Computed values

- LaCsNF [R3m, #160], (11-20) facet, 3.9 Å film: PBE0@PBE calculated energy gap 2.5 eV
- Y2BNBr2 [Cm, #8]: PBE+D3(BJ) calculated energy gap 0.0 eV
- AlGa2As2Sb [Pmn21, #31], (100) facet, 8.2 Å film: HSE06@PBE calculated energy gap 1.5 eV
- MgNa2Se2 [P-4m2, #115]: DFT-PBEsol calculated energy gap 2.2 eV
- 4H-zinc(II) selenide: HSE06@PBE calculated energy gap 2.3 eV [experiment: ZnSe (zincblende, F-43m): band gap = 2.7 eV (298 K)]
- hexagonal close-packed technetium, (0001) facet, 8.8 Å film: PW91 calculated energy gap 0.0 eV [experiment: bulk Tc (hcp, P63/mmc): band gap = 0 eV (a metal, no gap)]
- HfSiC2 [R3m, #160]: DFT-PBEsol calculated energy gap 1.2 eV
- thallium gallium diselenide (TlGaSe2) [I4/mcm, #140]: DFT-PBEsol calculated energy gap 0.3 eV [experiment: TlGaSe2 (C2/c): band gap = 1.93 eV (indirect)]